DFT results

Q: What does HISS give for Ta2TiVFe2 (C2/m, monoclinic)?
A: The calculated energy band gap is 0.00 eV.

Q: What does DFT (LDA) give for Fe2NiAs (I4/mmm, tetragonal)?
A: The calculated energy band gap is 0.00 eV.

Task: estimate the hybrid DFT (HSE06) result for MoPt2Cu (Cmmm, orthorhombic).
Answer: calculated energy band gap 0.00 eV

Task: estimate the hybrid DFT (HSE06) result for Mn3Ir2Se8 (C2/m, monoclinic) (remark: not the ground state).
Answer: calculated energy band gap 0.00 eV

Task: estimate the DFT (r2SCAN) result for SrAuAs (P6_3/mmc, hexagonal).
Answer: calculated energy band gap 0.00 eV

Q: What does r2SCAN+D3(BJ)-ATM give for the (100) surface of RhPdAs (P4/nmm) (3.9 Å film)?
A: The calculated energy band gap is 0.00 eV.

Q: What does DFT (r2SCAN) give for CaPtH4 (Immm, orthorhombic)?
A: The calculated energy band gap is 1.50 eV.

Task: estimate the vdW-DF-cx+SOC result for UFe2Si2 (I4/mmm, tetragonal).
Answer: calculated energy band gap 0.00 eV
Experimentally, it has a band gap of 0 eV (ThCr2Si2 type, a metal, no gap).